Calculated properties

According to r²SCAN, the (11-20) surface of hexagonal WC [P-6m2] has a surface energy of 4.04 J/m2. In experiments on WC (P-6m2), the mean surface energy is 2.8 J/m².

At the r²SCAN level, a (21$\bar{3}$0)-oriented Hf$_9$Re$_4$As surface [P6$_3$/mmc] shows a surface energy of 2.16 J/m2.

According to r²SCAN+rVV10, a (111)-oriented tetrafluorodiborane surface [P2$_1$/c] has a surface energy of 0.17 J/m2.

At the r²SCAN+rVV10 level, a (103)-oriented AgCuAl$_2$S$_4$ surface [I$\bar{4}$2m] shows a surface energy of 0.70 J/m2.

According to r²SCAN, a (211)-oriented AgMg$_2$GaS$_4$ surface [I$\bar{4}$2m] has a surface energy of 0.72 J/m2.

At the r²SCAN level, the (211) surface of Au2HfIn [Fm-3m] shows a surface energy of 1.19 J/m2.

According to PBEsol, a (111)-oriented CuCd$_2$InS$_4$ surface [I$\bar{4}$2m] (remark: may be polar) has a surface energy of 0.62 J/m2.

At the r²SCAN level, a (010)-oriented CsNdHgSe$_3$ surface [Cmcm] shows a surface energy of 0.21 J/m2.